DFT results

Ag2In5Sn (Cm), (010) facet, t_film = 6.4 Å
functional: optB88-vdW
work function Φ: 4.21 eV

Fe4ZnGa (C2/m), (110) facet, t_film = 7.0 Å
functional: r2SCAN meta-GGA
work function Φ: 4.66 eV

hcp Ba (P6_3/mmc), (10-10) facet, t_film = 3.8 Å
functional: TM
work function Φ: 2.51 eV
experimental value: Ba (Im-3m): work function = 2.52 eV (thermionic)

PbO2 (Pnma), (100) facet, t_film = 16.3 Å
functional: WC
remark: doubtful
work function Φ: 7.02 eV

MnFe4PtNi2 (Cm), (010) surface, 6.8 Å film
functional: GGA-PBEsol
work function Φ: 4.31 eV

Ta4AuC2As (P-6m2), (11-20) surface, 6.5 Å film
functional: r2SCAN meta-GGA
work function Φ: 4.03 eV

Zr3B4 (Immm), (010) surface, 8.8 Å film
functional: HSE06 hybrid DFT
work function Φ: 4.12 eV

HfZn8 (I4/mmm), (110) facet, t_film = 11.7 Å
functional: optB86b-vdW
work function Φ: 4.44 eV

BaPd2Ga (R-3m), (11-20) facet, t_film = 4.4 Å
functional: r²SCAN+SOC
work function Φ: 3.55 eV

CoCu2Al (R3m), (11-20) facet, t_film = 6.5 Å
functional: r2SCAN meta-GGA
work function Φ: 4.35 eV

BiTeS2O (P4/nmm), (100) surface, 11.8 Å film
functional: DFT-LDA
work function Φ: 4.85 eV

ZnP2 (Pna21), (010) surface, 5.1 Å film
functional: r2SCAN meta-GGA
remark: doubtful
work function Φ: 5.00 eV

TaNb2Si2 (P4/mbm), (100) facet, t_film = 13.4 Å
functional: r2SCAN meta-GGA
work function Φ: 4.29 eV

SrGe2 (R-3m), (11-20) facet, t_film = 6.2 Å
functional: PBEsol+D3(BJ)
work function Φ: 2.90 eV

TaW3, (010) film, about 9 Å thick ({110} on the underlying cubic axes), with Ti for the outermost Ta
functional: HSE06 hybrid DFT
work function Φ: 4.78 eV

FeCo4Ni7 (P-1), (001) facet, t_film = 12.0 Å
functional: r2SCAN meta-GGA
work function Φ: 5.00 eV

ScAu, (110) film, ca. 14 Å thick
functional: r2SCAN meta-GGA
work function Φ: 3.71 eV

CaCu2Al, (11-20) film, roughly 10 Å in thickness, outermost Al sites occupied by Ga
functional: vdW-DF-cx
work function Φ: 3.53 eV

Pd7Cu4Ga (P-3m1), (10-10) surface, 7.3 Å film
functional: HSE06 hybrid DFT
work function Φ: 4.89 eV

Ta2Co (I4/mcm), (100) facet, t_film = 9.1 Å
functional: SG4
work function Φ: 3.61 eV

LaPd2GeSb (P4/nmm), (110) facet, t_film = 6.7 Å
functional: mBEEF
work function Φ: 4.13 eV

TiTaMo2 (Cmcm), (001) facet, t_film = 9.0 Å
functional: DFT-LDA
work function Φ: 4.81 eV

TiCu3Al2 (P6_3/mmc), (10-10) facet, t_film = 10.6 Å
functional: r2SCAN meta-GGA
work function Φ: 4.41 eV

SrAl, (11-20) film, ca. 9 Å thick
functional: N12
work function Φ: 2.93 eV

MgSc3Zn (Cmcm), (110) facet, t_film = 9.1 Å
functional: HSE06 hybrid DFT
work function Φ: 3.32 eV

Sc2SiTe (R-3m), (10-10) surface, 6.8 Å film
functional: GGA-PBEsol
work function Φ: 3.25 eV

Zr2Co2Al (P4/mbm), (100) surface, 10.3 Å film
functional: GGA-PBEsol
work function Φ: 3.63 eV

VW (P4/nmm), (100) surface, 9.2 Å film
functional: GGA-PBEsol
work function Φ: 4.16 eV

Ru3Co (P63/mmc), (10-10) surface, 4.6 Å film
functional: vdW-DF3-opt1
work function Φ: 5.16 eV

TaW4S8Se2 (Cm), sheet, 2 ML
functional: optB88-vdW
work function Φ: 5.75 eV

Zr2BN (Cmcm), (001) facet, t_film = 6.4 Å
functional: r2SCAN meta-GGA
work function Φ: 3.36 eV

HfTi2AlN (Cmcm), (110) facet, t_film = 6.0 Å
functional: r2SCAN meta-GGA
work function Φ: 3.55 eV